Computed values

tantalum phosphide (001) on ScAlN$_2$ (010) [wurtzite (10-10)] was studied in r2SCAN+rVV10 (remark: this method failed a lab check: work of separation), where its ideal work of separation (W$_{sep}$) equals 1.51 J m-2.
Within r2SCAN with HSE06 band edges, a native cadmium interstitial in CdO (Fm-3m, cubic) (Δμ at the growth limit of lowest defect ΔH$_f$) (remark: further charges may be stable) is found to have a defect formation energy with E$_F$ halfway between the VBM and CBM of 1.40 eV.
The 189Os Mössbauer spectrum of Ra2GdOsO6 (Fm-3m) was studied in DFT (r2SCAN), where its osmium nuclear quadrupole coupling e²Qq equals 0.21 mm/s, its zz component of the Os electric-field-gradient tensor in its principal axis system equals 0.30 ×10²¹ V/m² and its EFG asymmetry parameter η at the Os site equals 0.00.
Bi2Te2S on PtO2 was studied in r2SCAN+rVV10 with HSE06 band edges, where its conduction band offset (Bi$_2$Te$_2$S relative to PtO$_2$) equals -0.548 eV.